formula  space group  case  functional  remark  result
amorphous multicomponent oxide with In, Ga and Zn cations in a mole ratio of 2:1:3  -  O atom (bonded to 1 In and 3 Zn; 2.51 Å from the defect) at an O vacancy holding one H (charge -1; as H on metal; the missing O was bonded to 1 In and 2 Zn; nearest metals Zn at 1.2 Å, In at 1.8 Å, Zn at 2.0 Å, Zn at 3.2 Å and Zn at 3.3 Å)  DFT-r2SCAN  such values missed their lab check; a learned potential made the glass; it may ionize in a larger cell; metals trap two of the electrons, and in HSE06 such forms are almost never as stable as charge +1  nuclear quadrupole coupling constant C_Q of ¹⁷O 3.25 MHz; quadrupolar asymmetry parameter ηQ 0.33
AlAs  F-43m  Mn on Al's site at the Al core of the 30° Shockley partial, Burgers vector 1/6⟨112⟩, line along ⟨110⟩, glide plane (111), core structure: glide set, with its core atoms paired along the line, one defect per 16.1 Å of line  DFT-r2SCAN  this method missed its lab check in Si; includes the potential of a charged line, which depends on the cell  Eb to the dislocation (Eb > 0 attractive), EF − E_VBM = 0.69 eV 0.89 eV; Eb to the dislocation (Eb > 0 attractive), EF − E_VBM = 1.4 eV 0.06 eV
α-aluminium oxide  R-3c  Cr on the Al site, q = -1, S = 4/2, n_def = 1×10²⁰ cm⁻³, without phonon–carrier scattering, orientational average  r2SCAN + T-matrix and Boltzmann transport  this method missed its lab check on dopants that give free carriers; the defect's scattering is probably a little low; leaves out scattering by the defect's spin or reorientation  lattice thermal conductivity κL at room temperature for a boundary mean free path of 20 nm 11.1 W m⁻¹ K⁻¹; lattice thermal conductivity κL at room temperature for a boundary mean free path of 100 nm 16.9 W m⁻¹ K⁻¹; lattice thermal conductivity κL at room temperature for a boundary mean free path of 1000 nm 23.9 W m⁻¹ K⁻¹
bare (101) surface of anatase TiO2  -  surface Ti atom (bonded to 5 O, and to O of the adsorbate; 0.7 Å below the adsorbate-free surface's top heavy atom) beside intact adsorbed acetone, areal coverage of 0.86 per square nanometer  r2SCAN+rVV10  -  length of the shortest titanium–oxygen bond 1.82 Å; Ti-O bond length (max) 2.07 Å; Ti(surface)-O(adsorbate) bond distance 2.16 Å
2H-phase MoTe2 (P63/mmc) with 4.17% Zr-for-Mo substitution (dopant concentration 5.4×10²⁰ cm⁻³)  -  bulk layered crystal, periodic neutral dopants, undoped r2SCAN+rVV10 lattice, site symmetry mm2, no SOC  TASK on r2SCAN+rVV10 geometries  not checked against measurements; another form is close in energy, and other methods may prefer it  calculated mean energy of the minority-spin in-gap impurity band above the valence band maximum 0.23 eV; calculated minority-spin in-gap impurity band minimum (energy above the VBM) 0.20 eV; calculated minority-spin in-gap impurity band maximum above the valence band edge 0.30 eV; fractional occupancy of the in-gap impurity band in the minority-spin channel 0.0 %; fraction of the minority-spin in-gap impurity band localized on Zr 8 %; weight on the first coordination shell of Zr of the minority-spin impurity band (IB) within the bandgap 7 %
indium gallium zinc oxide  P2/m  Os on the Ga site, Ga and Zn ordered in rows, charge 0, spin 3/2, about Cs symmetry, nucleus: O with 2 Zn at 1.96 Å, 1 Ga at 2.00 Å and 1 Os at 2.22 Å, 2.22 Å from the atom with the most spin  PBEsol on HSE06 geometries  -  ¹⁷O Fermi contact term -36.4 MHz; anisotropic ¹⁷O hyperfine coupling constant b (A∥ = a + 2b) -4.41 MHz; eQV_zz/h at the ¹⁷O nucleus -1.68 MHz; ∫(ρ↑ − ρ↓) dV over the atom's Voronoi cell 0.181 electrons
gallium monophosphide  F-43m  gallium recoil atom, struck atom bonded to 4 P, 17.2 eV transferred, single event, 144 atoms per cell, 0 K, initial momentum along [-1 -0.72 0.65], 11° off the direction to a bonded atom, P lying 2.3 Å downrange at a lateral offset of 0.5 Å  r2SCAN molecular dynamics  -  time at which the potential energy reaches its maximum 126.0 fs; displacement of the primary knock-on atom from its lattice site at maximum potential energy 2.71 Å; d_min(Ga–Ga) reached in the cell 2.26 Å; minimum Ga–P pair separation r_min attained in the simulation box 1.70 Å; d_min(P–P) reached in the cell 1.88 Å
glassy HfF4  -  ligand transfer F* + TiCl4 → Cl* + TiFCl3, which hands Cl to a top Hf atom (originally bonded to 6 F), 1.39 nm² supercell  r2SCAN+rVV10  one site of one small amorphous model  zero-point vibrational energy correction to the barrier from the adsorbed state 0.00 eV; ΔZPE‡ (separated reactants → TS) 0.03 eV; ZPE correction to the adsorption energy before reaction 0.04 eV; ZPE correction to the reaction energy (separated reactants → separated products) 0.00 eV
Si(100)-(2×1):F with F–Si–Si–F dimers  -  C atom (in C2H6N; bonded to 3 H and N; one of 2 alike) of reacted HfCp(NMe2)3 (split into C9H17FHfN2 (with F from the slab, with no bond to the surface) and C2H6N (on Si)), areal coverage of 0.85 per square nanometer  r2SCAN ΔSCF on r2SCAN+rVV10 geometries  its lab check passed, but had no case like this; other products may be lower  BE(C 1s) relative to E_vac of the surface prior to adsorption (single-line experimental calibration) 291.14 eV
amorphous multicomponent oxide with In, Ga and Zn cations in a mole ratio of 3:1:1  -  O atom (bonded to 2 In and 3 Zn; to 1 In and 3 Zn without the defect; 3.87 Å from the defect) at an O vacancy holding two H (charge +2; as one H on metal and a hydroxyl; the missing O was bonded to 1 In and 2 Ga; nearest metals Ga at 1.9 Å, Ga at 2.2 Å, In at 2.8 Å, In at 3.4 Å and In at 3.5 Å)  DFT-r2SCAN  such values missed their lab check; a learned potential made the glass  nuclear quadrupole coupling constant C_Q of ¹⁷O 3.03 MHz; quadrupolar asymmetry parameter ηQ 0.19
diffusion of the interstitial C along the coincidence interface of Al3Sc(111) with Ti(0001)  -  surface cell ratio 1:4, misorientation 0°, Ti strain ε1 = -1.6%, ε2 = -1.6%  DFT-PBEsol  the same calculation in r2SCAN missed its lab check; an idealized interface; the defect probably lies lower away from the interface  energy of the defect at the boundary minus that of the same defect in bulk Al3Sc -1.40 eV
reaction Cu(acac)2* → Cu(acac)* + acac* on Al-terminated θ-CuAl2(001) precovered with 1.1 acac per nm²  -  1.83 nm² cell, acac: acetylacetonate  r2SCAN+rVV10//rev-vdW-DF2  the same calculation in rev-vdW-DF2 missed its lab check on clean surfaces' barriers; it may split as it lands; the saddle has no imaginary mode on a rigid slab  Ea from the adsorbed reactant 0.21 eV
α-cristobalite SiO2(101) surface with 4.9 single silanol groups per nm²  -  band of the symmetric C-H stretch of CH3 bonded to C (2 modes per cell) at the reacting site after the step O-SiMe3* + AlMe2(OiPr) → O-AlMe(OiPr)* + SiMe4 (earlier: SiMe3(NMe2) binds at O-H and loses NMe2 as HNMe2), 1.6 nm² surface cell  r2SCAN+rVV10  such values missed their lab check in r2SCAN+rVV10; the product may have lower forms  intensity-weighted band center in the harmonic approximation 3014 cm^-1; anharmonicity-corrected wavenumber (Morse model) 2887 cm^-1; ω_harm (D in place of H) 2165 cm^-1
(0001)-oriented β-Si3N4 covered by NH2 and NH species at respective areal densities of 6.0 and 6.0 per nm²  -  etch step (*N)2(*NH)Si(OH) + HCl(g) → (*N)2(*NH)SiCl + H2O(g) (HCl replacing OH), cell area 1.50 nm²  transition-state theory on RPBE//r2SCAN+rVV10  r2SCAN+rVV10 missed its lab check on barriers; a higher saddle may lie on the way  common logarithm of the rate in s⁻¹ per empty site for crossing the barrier from the gas at 1 Torr and 250 °C -16.8; common logarithm of the rate in s⁻¹ per empty site for crossing the barrier from the gas at 1 Torr and 600 °C -8.9
amorphous In-Zn-O with In:Zn = 2:1  -  In atom (bonded to 5 O; 3.68 Å from the defect) at interstitial H (charge +1; as a hydroxyl; nearest metals In at 2.6 Å, Zn at 2.6 Å, In at 2.7 Å, In at 2.7 Å and In at 3.0 Å)  DFT-r2SCAN  such values missed their lab check, which had only other elements; a learned potential made the glass; includes a lasting rearrangement of the glass  ¹¹⁵In NQCC (C_Q) 189 MHz; quadrupolar asymmetry parameter ηQ 0.60
amorphous multicomponent oxide with In, Ga and Zn cations in a mole ratio of 10:1:1  -  In atom (neighbours O at 2.05, 2.20 and 2.20 Å; nearest metal Zn at 2.90 Å; 2.78 Å from the defect) with the most spin in its sphere at an O vacancy holding one H (charge 0; as H on metal; the missing O was bonded to 3 In and 1 Ga; nearest metals Ga at 1.8 Å, In at 2.3 Å, In at 2.5 Å, In at 2.8 Å and In at 3.5 Å)  HSE06 on r2SCAN geometries  a learned potential made the glass; it may ionize in a larger cell; this form is never the stable one in HSE06  integrated s spin density within the atom's PAW sphere 0.242 electrons; p spin population ρp inside the atom's PAW sphere 0.088 electrons; local d spin magnetization in the PAW sphere 0.003 electrons
polar orthorhombic (Pca21) Hf0.5Zr0.5O2 with Sc on 3.12% of the cation sites and F on 1.56% of the anion sites  -  stress-free, single Zr16Hf15ScO63F special quasirandom structure, collective polarization reversal through the nonpolar tetragonal intermediate  DFT-r2SCAN  not checked against measurements  barrier height for polarization switching 62.8 meV per formula unit; ΔE(reversed − initial), same dopant site occupancy 4.8 meV per formula unit; c-axis spontaneous polarization, half the polarization change on switching 50.7 μC cm⁻²
the reaction Rh(acac)(cod)* + O* → Rh(cod)* + CH3C(O)2CHC(CH3)O* on Rh(111) precovered with 7.6 O per nm²  -  1.57 nm² cell, acac: acetylacetonate, cod: 1,5-cyclooctadiene  harmonic transition-state theory on rev-vdW-DF2  this method missed its lab check on clean surfaces' barriers; the layer rearranges into a higher form than its reference, and a lower one may exist; the layer has a lower arrangement that the search missed; the barrier may be too high, as the path starts above the reactants' lowest state; the search may have missed a lower arrangement of the layer; the barrier may be too low, as DFT didn't follow the whole path; DFT didn't follow the whole path; may be too fast, as any rise to the separated fragments isn't counted  log10 of the forward rate constant in site⁻¹ s⁻¹ at 200 °C and unit coverages -6.3; log10 of the forward rate constant in site⁻¹ s⁻¹ at 300 °C and unit coverages -3.1; log10 of the forward rate constant in site⁻¹ s⁻¹ at 400 °C and unit coverages -0.9
antipolar o-HfO2 (Pbca) with 12.5% of cation sites occupied by Sc and 6.25% by W  -  fully relaxed, single Hf26Sc4W2O64 SQS  r2SCAN+rVV10  -  mean Bader charge on Sc atoms 2.14 e; mean Bader charge on Hf atoms 2.73 e; mean Bader charge on W atoms 3.14 e; mean Bader charge on O atoms -1.34 e
the gas-phase silylation Ni(CH2CHCH2)Cp + Si2Cl6 → Ni(SiCl3)Cp + SiCl3CH2CHCH2  -  -  PBE0-D3(BJ)//ωB97X-D3(BJ)  not checked against measurements; a far lower saddle may exist  enthalpy of the singlet transition state for step 2 of 2 relative to the separated reactants at 298 K 30.8 kJ/mol
Ga-site vacancy with 2 H atoms added, near the interface of Al2SiO5 on (0001) GaN  -  Ga-face GaN(0001)/Al2SiO5, interface no. 1, 3.5 Å on the GaN side  DFT-HSE06  one site in one model; this method missed its lab check  A_iso(14N) of the atom with the highest spin population, q = +2 22.1 MHz
m-hafnium dioxide  -  As on the Hf site, 1E20 defects/cm3, charge +1 each, free-carrier scattering off, lattice constants a < b < c  HSE06 (partly with r2SCAN force constants) + T-matrix and Boltzmann transport  the same calculation in r2SCAN missed its lab check on dopants that give free carriers; the defect's scattering is probably a little low; the host's anharmonic force constants fit less well than usual  a-axis phonon thermal conductivity at room temperature 11.4 W m⁻¹ K⁻¹; lattice contribution to the thermal conductivity along [010] at room temperature 11.9 W m⁻¹ K⁻¹; κ_lat normal to the ab plane at room temperature 9.78 W m⁻¹ K⁻¹
reaction Ru(C2H5)Cp(CO)2* + H* → Ru(C2H5)(CO)2* + CpH* on Ru(10-11)  -  -  harmonic transition-state theory on rev-vdW-DF2  this method missed its lab check on barriers; the saddle is only one stage's, and another may be higher; DFT didn't follow the whole path  log10 of the forward rate constant in site⁻¹ s⁻¹ at 200 °C and unit coverages 4.4; log10 of the forward rate constant in site⁻¹ s⁻¹ at 300 °C and unit coverages 6.0; log10 of the forward rate constant in site⁻¹ s⁻¹ at 400 °C and unit coverages 7.2; log10(k_rev/s⁻¹) at 300 °C, per site at unit coverages -1.4
Pca2₁ HfO2 with 6.25% Na on cation sites, compensated by vacancies on 4.69% of O sites  -  stress-free, single Hf30Na2O61 special quasirandom structure, collective polarization reversal through the Pbcm intermediate with oxygen crossing the cation planes  r2SCAN+rVV10  -  cell volume per cation at the saddle point 33.00 Å3; calculated electronic band gap (at the transition state) 3.85 eV